## PtAuTiMg in #216
OFR2 results
formation energy: -0.67 eV per atom

## GaNaRb2I4 in #10
r2SCAN+SOC results
volume: 42.4 Å³ per atom

## InGa2SbAs2 in Imm2
AM05 results
remark: doubtful: it includes the strain energy of another functional's geometry
formation energy: -0.19 eV per atom

## GaGe2SbSe5 in #156, constrained to the ScGe2SbSe5 lattice
optPBE-vdW results
density of states within about 0.2 eV of the Fermi level: 0.302 states/eV per atom